{"compound": "hexagonal KZnAs", "space_group": "P63/mmc", "system": "point defect v_As^{0}, 24 atoms per supercell", "method": "GGA-PBEsol", "remark": "doubtful", "cell spin magnetic moment [μ_B]": 0.444, "largest atomic spin magnetic moment [μ_B]": 0.024}
{"compound": "WMoO4", "space_group": "Cmmm", "method": "PET-OMAD-S (machine-learned potential)", "lowest Γ-point phonon frequency excluding acoustic modes (imaginary reported as negative) [cm^-1]": 129.2}
{"compound": "TiMo3N2", "space_group": "Imm2", "system": "(010) surface, 8.4 Å film", "method": "PW91", "DOS within ~0.2 eV of EF [states/eV per atom]": 0.602}
{"compound": "TiMoS4", "space_group": "P-6m2", "system": "P substituting for S (next to 3 Mo), 1 in 16", "method": "PBE+D3(BJ)", "DOS within ~0.4 eV of EF [states/eV per atom]": 0.369}
{"compound": "tetragonal Cd2Al5", "space_group": "I4/mmm", "system": "point defect Ag_Cd, on 1 of 10 sublattice sites", "method": "LDA", "DOS within ~0.4 eV of EF [states/eV per atom]": 0.377}
{"compound": "orthorhombic MnFeP2", "space_group": "Pmn21", "system": "point defect P_Mn^{0}, 32 atoms per supercell", "method": "GGA-PBEsol", "DOS within ~0.4 eV of EF [states/eV per atom]": 0.571, "spin polarization near EF [%]": -19.83, "cell spin magnetic moment [μ_B]": 3.934, "largest atomic spin magnetic moment [μ_B]": 0.658}
{"compound": "orthorhombic NbMoS4", "space_group": "Pmma", "system": "ultrathin sheet, 2L", "method": "rSCAN", "DOS within ~0.2 eV of EF [states/eV per atom]": 0.463}
{"compound": "Hf2CN", "space_group": "R-3m", "method": "GGA-PBE", "DOS within ~0.4 eV of EF [states/eV per atom]": 0.212}
{"compound": "KNa4CuSb2", "space_group": "R-3m", "method": "GGA-PBEsol", "mean atomic volume [Å^3/atom]": 27.9}
{"compound": "orthorhombic HfSnS4", "space_group": "Imma", "method": "LDA", "remark": "doubtful: it includes the strain energy of another functional's geometry", "formation energy from the elements [eV per atom]": -1.03}
{"compound": "rhombohedral Sb2Se2Te", "space_group": "R3m", "system": "ultrathin sheet, 3L", "method": "r2SCAN+D3(BJ)", "computed lowest direct bandgap [eV]": 0.169}
{"compound": "orthorhombic CrTiZrN3 (010) surface", "space_group": "Imm2", "system": "thickness t = 6.6 Å", "method": "r²SCAN", "remark": "doubtful: it includes the strain energy of another functional's geometry", "surface energy γ [J m⁻²]": 1.34}
{"compound": "Au2S", "space_group": "Pn-3m", "system": "neutral S interstitial, 24-atom cell, Au-rich", "method": "PBEsol+D3", "remark": "doubtful: it includes the strain energy of another functional's geometry", "E_form [eV]": 0.65}
{"compound": "hexagonal BaPtSb", "space_group": "P-6m2", "system": "point defect Ga_Sb, on 1 of 8 sublattice sites", "method": "r²SCAN", "a-axis length [angstrom]": 4.547, "unit-cell parameter c [angstrom]": 4.938, "average of the 3 shortest interatomic distances from the doping site [angstrom]": 2.468, "volumetric strain based on volume per atom [%]": -1.216}
{"compound": "Y2Sc3N5", "space_group": "C2/m", "system": "Hf substituting for Sc (site 1 of 2), 1 in 9", "method": "GGA-PBEsol", "a-axis length [angstrom]": 10.85, "cell parameter along the b axis [angstrom]": 3.276, "unit-cell parameter c [angstrom]": 8.042, "average of the 6 shortest interatomic distances from the doping site [angstrom]": 2.239, "volumetric strain based on volume per atom [%]": -0.323}
{"compound": "monoclinic ordered Sn0.5Ge0.25Si0.25O2", "space_group": "Pm", "system": "point defect Al_Sn (site 2 of 2), Al doping level: 12.5%", "method": "GGA-PBEsol", "remark": "doubtful", "cell spin magnetic moment [μ_B]": 0.001, "largest atomic spin magnetic moment [μ_B]": 0.000}
{"compound": "TaW3", "space_group": "R-3m", "system": "(0001) surface, 5.6 Å film", "method": "GGA-PBE", "surface energy γ [J m⁻²]": 3.44}
{"compound": "rhombohedral ordered Sc0.75In0.25N (11-20) surface", "space_group": "R-3m", "system": "thickness t = 8.0 Å", "method": "GGA-PBEsol", "mean nearest-neighbour (NN) spacing [angstrom]": 2.137, "geometric slab thickness excluding atomic radii [angstrom]": 6.504, "minimum nearest-neighbour distance [angstrom]": 2.044}
{"compound": "RuCoPtNi", "space_group": "P4mm", "system": "(110) surface, 7.4 Å film", "method": "r²SCAN", "DOS within ~0.2 eV of EF [states/eV per atom]": 1.141, "spin polarization near EF [%]": -4.87, "largest atomic spin magnetic moment [μ_B]": 2.071}
{"compound": "trigonal ordered MgS0.5Te0.5", "space_group": "P3m1", "system": "point defect v_Te^{0}, 36 atoms per supercell, pure elements as reference", "method": "LDA", "remark": "doubtful: it includes the strain energy of another functional's geometry", "E_form [eV]": 2.86}
{"compound": "TaMoSe4", "system": "ultrathin sheet", "method": "PBEsol+SOC", "remark": "doubtful", "DOS within ~0.4 eV of EF [states/eV per atom]": 0.508}
{"compound": "full-Heusler FeCo2Ge", "method": "GGA-PBEsol", "remark": "doubtful", "DOS within ~0.4 eV of EF [states/eV per atom]": 0.779, "spin polarization near EF [%]": -47.19}
{"compound": "triclinic MoReS4", "space_group": "P-1", "system": "point defect P_S (site 3 of 4), on 1 of 16 sublattice sites", "method": "PBE+D3(BJ)", "DOS within ~0.4 eV of EF [states/eV per atom]": 0.364}
{"compound": "hexagonal LiTlGe", "space_group": "P63mc", "method": "GGA-PBEsol", "a-axis length [angstrom]": 4.492, "unit-cell parameter c [angstrom]": 7.401, "D_calc [g/cc]": 7.292, "mean nearest-neighbour (NN) spacing [angstrom]": 2.774, "minimum nearest-neighbour distance [angstrom]": 2.747}
{"compound": "Cu2TlInSe4", "space_group": "I-4", "system": "Pt substituting for Cu (site 2 of 2), 1 in 8", "method": "PET-OMat-S (machine-learned potential)", "substitution energy E_sub [eV]": 0.95}
{"compound": "orthorhombic In2AlP2Sb (010) surface", "space_group": "Imm2", "system": "thickness t = 6.4 Å", "method": "LDA", "work function [eV]": 4.78}
{"compound": "monoclinic Sc2BiSbSe4Te2", "space_group": "Cm", "system": "ultrathin sheet, 1-layer-thick film", "method": "LDA", "computed lowest direct bandgap [eV]": 1.445}
{"compound": "monoclinic Sn2GeSe6", "space_group": "C2/m", "method": "HSE06+D3(BJ)", "remark": "doubtful: the step to a band edge, which was taken from another method's bands, may not hold here", "computed VBM–CBM gap [eV]": 0.63}
{"compound": "Cs7RbPb2Cl12", "space_group": "R32", "method": "PET-MAD-S 1.6+D3(BJ) (machine-learned potential)", "mean atomic volume [Å^3/atom]": 36.8}
{"compound": "trigonal Al3P2As (11-20) surface", "space_group": "P3m1", "system": "thickness t = 3.9 Å", "method": "GGA-PBEsol", "ionization energy [eV]": 5.91}
{"compound": "InAlP2", "space_group": "Pmc21", "system": "(110) surface, 10.4 Å film", "method": "LDA", "remark": "doubtful: it includes the strain energy of another functional's geometry", "surface energy γ [J m⁻²]": 0.80}
{"compound": "hexagonal gallium telluride", "space_group": "P63/mmc", "system": "ultrathin sheet, 3L", "method": "PBEsol+D3(BJ)", "conduction band minimum below the vacuum level [eV]": 4.26}